Calculated properties

Compound  System  Functional  Remark  Core-level C 1s binding-energy shift (relative to C bonded to 2 H, N and C in gaseous Hf(NEtMe)4) [eV]
amorphous HfO$_{2}$ surface at a coverage of 6.7 OH per nm²  C atom (in C6H17HfN2O; bonded to 2 H, N and C; 2.5 Å above the adsorbate-free surface's top heavy atom) of the adsorbed product of the step O-Hf(NEtMe)3* + H2O → O-Hf(NEtMe)2(OH)* + HNEtMe (earlier: Hf(NEtMe)4 binds at O-H and loses NEtMe as HNEtMe), adsorbed at an areal density of 0.84/nm²  HSE06 ΔSCF on r²SCAN+rVV10 geometries  not checked against measurements; one small patch, and a learned potential made the glass; the product may have lower forms  -1.08